Simulation summary

Calculations on the rutile MoO2 (100) surface (thickness t = 7.0 Å) with PBE (remark: doubtful: the run may have ended in a false, metastable or unconverged electronic or spin state) yield a total magnetic moment per atom of 0.30 Bohr magnetons per atom. Calculations on a Lu atom occupying an Y lattice site (Lu_Y) in a sheet of YCI (sublattice concentration 1/8) with RPBE yield a WF of 4.32 eV.